Cl substituting for Al at the coincidence interface of Al-terminated θ-CuAl2(001) with Ti(0001), Γ = 1/1.08 atoms/nm², 3:15 interface supercell, twisted by 15°, Ti lattice strained 0.1% and -3.6% / r²SCAN (remark: not checked against measurements; an idealized interface, with no sites tried inside the Ti; the partner has distorted; the host has moments that may be an artifact; the interface was relaxed in a higher electronic state; the conductor would break within itself first) / ΔEFS of a substitutional solute, bulk CuAl2 site to CuAl2 fracture surface (negative if bound): -3.29 eV